{"compound": "Cu2HgSiSe2Te2", "space_group": "Fmm2", "method": "PBEsol", "ΔEf [eV atom⁻¹]": -0.16}
{"compound": "Cd3Hg5S6Se2", "space_group": "P3m1", "method": "HSE06", "remark": "doubtful: it includes the strain energy of another functional's geometry", "ΔEf [eV atom⁻¹]": -0.42}
{"compound": "SrZrF₆", "space_group": "Fm3̄m, No. 225", "method": "HSE06", "ΔEf [eV atom⁻¹]": -4.03}
{"compound": "Pd4Si", "space_group": "Cmmm", "method": "optPBE-vdW", "ΔEf [eV atom⁻¹]": -0.41}
{"compound": "CdSnPAs", "space_group": "I2₁2₁2₁, No. 24", "method": "PBEsol+D3(BJ)", "ΔEf [eV atom⁻¹]": -0.02}
{"compound": "ScNbS4", "space_group": "P2/c", "method": "LDA", "ΔEf [eV atom⁻¹]": -1.31}
{"compound": "VWS3Se", "space_group": "P3m1", "method": "r2SCAN+rVV10", "remark": "doubtful: it includes the strain energy of another functional's geometry", "ΔEf [eV atom⁻¹]": -0.97}
{"compound": "Zr₂WRh", "space_group": "P4/mmm, No. 123", "method": "vdW-DF-cx", "ΔEf [eV atom⁻¹]": -0.37}
{"compound": "AgSc₄AlSe₈", "space_group": "P4̄2m, No. 111", "method": "HSE06", "ΔEf [eV atom⁻¹]": -1.37}
{"compound": "YSc₃C₂", "space_group": "R3̄m, No. 166", "method": "r²SCAN", "ΔEf [eV atom⁻¹]": -0.58}
{"compound": "CoAlGe", "space_group": "P4/nmm, No. 129", "method": "r²SCAN", "ΔEf [eV atom⁻¹]": -0.27}
{"compound": "GaAl₃N₃As", "space_group": "P3m1, No. 156", "method": "HSE06", "ΔEf [eV atom⁻¹]": -0.72}
{"compound": "Ca3Ag2Cu", "space_group": "Cmmm", "method": "HSE06", "ΔEf [eV atom⁻¹]": -0.18}
{"compound": "Sn₃Be₃Se₄Te₂", "space_group": "P3m1, No. 156", "method": "HSE06", "ΔEf [eV atom⁻¹]": -0.38}
{"compound": "LaZn₂InGe", "space_group": "Imm2, No. 44", "method": "PET-MAD-S 1.6 (machine-learned potential)", "ΔEf [eV atom⁻¹]": -0.51}
{"compound": "YPtAs", "space_group": "P6₃mc, No. 186", "method": "r²SCAN", "ΔEf [eV atom⁻¹]": -1.38}
{"compound": "Mg₂CdZn₃Se₆", "space_group": "P3m1, No. 156", "method": "r²SCAN", "ΔEf [eV atom⁻¹]": -0.84}
{"compound": "MgHg₂Se₂Te", "space_group": "Cm, No. 8", "method": "WC", "remark": "doubtful: it includes the strain energy of another functional's geometry", "ΔEf [eV atom⁻¹]": -0.52}
{"compound": "SrIrRhSe₆", "space_group": "P312, No. 149", "method": "r²SCAN", "ΔEf [eV atom⁻¹]": -0.59}
{"compound": "Sc4MgAg", "space_group": "P4/mmm", "method": "AM05", "ΔEf [eV atom⁻¹]": -0.07}
{"compound": "ZrTi₂Se₆", "space_group": "P3̄m1, No. 164", "method": "HSE06+D3(BJ)", "ΔEf [eV atom⁻¹]": -1.35}
{"compound": "Mn₃CuN", "space_group": "P4̄m2, No. 115", "method": "HSE06", "ΔEf [eV atom⁻¹]": -0.20}
{"compound": "HgZn₃S₃Te", "space_group": "P3m1, No. 156", "method": "PBEsol", "ΔEf [eV atom⁻¹]": -0.50}
{"compound": "CaZnOS", "space_group": "P6₃mc, No. 186", "method": "r2SCAN+rVV10", "ΔEf [eV atom⁻¹]": -2.15}